{"formula": "thermal ALD of Ir on Ir(111) from Ir(cod)Cp, then (CH3)3CNH2", "case": "doses: 10 Pa for 2 s then 100 Pa for 10 s, with 5 s purges, cod: 1,5-cyclooctadiene", "xc": "a mean-field microkinetic model on rev-vdW-DF2 (worse than guessing on published processes)", "remark": "this model missed its lab check; the model has no sink for the precursor's carbon, so any that stays limits growth; no growth of Ir, with solid C favoured; that may be false, as this functional puts deposition too far uphill", "net growth per cycle (GPC) of Ir at 100 °C [atoms/nm²]": 0.00, "net growth per cycle (GPC) of Ir at 200 °C [atoms/nm²]": 0.00, "net growth per cycle (GPC) of Ir at 300 °C [atoms/nm²]": 0.00, "net growth per cycle (GPC) of Ir at 400 °C [atoms/nm²]": 0.00}